Au2BaP2 in I4/mmm
functional: r2SCAN
near-Fermi-level density of states (DOS, window half-width ≈ 0.2 eV): 0.190 states/eV per atom

NiCu5 in Cmmm, at 5 GPa
functional: LDA
near-Fermi-level density of states (DOS, window half-width ≈ 0.2 eV): 0.366 states/eV per atom

CSr3 in Cmme, at 1 GPa
functional: PBEsol
near-Fermi-level density of states (DOS, window half-width ≈ 0.2 eV): 1.077 states/eV per atom

Al5CuRh4 in P4/mmm, +2.4% biaxial strain in the (001) plane
functional: PBEsol
remark: doubtful
near-Fermi-level density of states (DOS, window half-width ≈ 0.2 eV): 0.356 states/eV per atom

Ir3Co in I4/mmm, +2% uniaxial strain along [001]
functional: r2SCAN
near-Fermi-level density of states (DOS, window half-width ≈ 0.2 eV): 0.887 states/eV per atom
Fermi velocity averaged over the Fermi surface: 4.440 10⁵ m/s
spin polarisation near the Fermi level: -22.99 %
maximum local spin moment: 1.997 μ_B

CaCu6As2 in P4/mmm
functional: HSE06
near-Fermi-level density of states (DOS, window half-width ≈ 0.2 eV): 0.206 states/eV per atom

GaSbSeTe2 in C2
functional: r2SCAN
near-Fermi-level density of states (DOS, window half-width ≈ 0.2 eV): 0.163 states/eV per atom

NdS3 in Cmcm, at 1 GPa
functional: rev-vdW-DF2
near-Fermi-level density of states (DOS, window half-width ≈ 0.2 eV): 0.685 states/eV per atom
spin polarisation near the Fermi level: 74.40 %
maximum local spin moment: 2.802 μ_B

Ag2AlCuSe4 in I-4, +3.6% uniaxial strain along [001], other dimensions held
functional: r2SCAN
near-Fermi-level density of states (DOS, window half-width ≈ 0.2 eV): 0.789 states/eV per atom
elastic strain energy: 6.257 meV atom⁻¹
σ (uniaxial, tension positive): 2.397 GPa

Ga2RuZr6 in P-62m
functional: HSE06
near-Fermi-level density of states (DOS, window half-width ≈ 0.2 eV): 0.789 states/eV per atom
shear modulus (VRH average): 56.43 GPa
Young's modulus E in the Hill approximation: 145.7 GPa
c11: 191.0 GPa
c12: 89.93 GPa
c13: 75.21 GPa

Lu2O2Sc in I4/mmm
functional: HSEsol
near-Fermi-level density of states (DOS, window half-width ≈ 0.2 eV): 0.559 states/eV per atom

CoGa2MgRh4 in P4/mmm
functional: PBEsol
near-Fermi-level density of states (DOS, window half-width ≈ 0.2 eV): 0.783 states/eV per atom
spin polarisation near the Fermi level: -59.33 %
maximum local spin moment: 1.968 μ_B